First-principles data

tetragonal Rb2PdH4 (100) (P42/mnm), t_film = 5.8 Å by DFT-PBEsol => surface energy 0.19 J/m²
tetragonal Ag4Cu (100) (P4/nmm), t_film = 7.1 Å by MEAM (force field) => surface energy 0.99 J/m²
hexagonal UPtSn (10-10) (P-62m), t_film = 6.3 Å by PBEsol+D3(BJ)-ATM => surface energy 2.01 J/m²
hexagonal Ca3Sn (10-10) (P63/mmc), t_film = 12.3 Å by DFT-r2SCAN => surface energy 0.73 J/m²
orthorhombic ZrCuGa (010) (Pnma), t_film = 8.3 Å by DFT-HSE06 (remark: doubtful: it includes the strain energy of another functional's geometry) => surface energy 1.91 J/m²
orthorhombic GaAl4P4As (100) (Imm2), t_film = 5.8 Å by DFT-r2SCAN => surface energy 1.05 J/m²
LuNiAl2 (Cmcm), (001) surface, 13.5 Å film by MACE-MPA-0 (machine-learned potential) => surface energy 1.69 J/m²
Au2ZnGa2 (P-3m1), (0001) surface, 5.3 Å film by DFT-PBEsol => surface energy 0.63 J/m²
tetragonal MgScZr2 (110) (P4mm), t_film = 4.5 Å by DFT-r2SCAN => surface energy 1.30 J/m²
tetragonal Mn4Co3Ni (100) (I4/mmm), t_film = 6.0 Å by DFT-r2SCAN => surface energy 2.35 J/m²
orthorhombic Ti5Cu (100) (Cmmm), t_film = 6.0 Å by DFT-HSE06 (remark: doubtful: it includes the strain energy of another functional's geometry) => surface energy 1.88 J/m²
orthorhombic HfZrGe2 (010) (Pmc21), t_film = 5.3 Å by rev-vdW-DF2 (remark: doubtful: it includes the strain energy of another functional's geometry) => surface energy 2.21 J/m²
orthorhombic Cd2ZnSe3 (010) (Imm2), t_film = 12.6 Å by DFT-HSE06 => surface energy 0.32 J/m²
rhombohedral Ga5P2Sb3 (11-20) (R3m), t_film = 4.1 Å by DFT-HSE06 (remark: doubtful: it includes the strain energy of another functional's geometry) => surface energy 0.40 J/m²
tetragonal Rh3Cu (100) (I4/mmm), t_film = 7.5 Å by DFT-r2SCAN => surface energy 2.37 J/m²
Ca2SnTe3 (P-3m1), (10-10) surface, 11.6 Å film by r2SCAN+SOC (remark: doubtful: it includes the strain energy of another functional's geometry) => surface energy 0.66 J/m²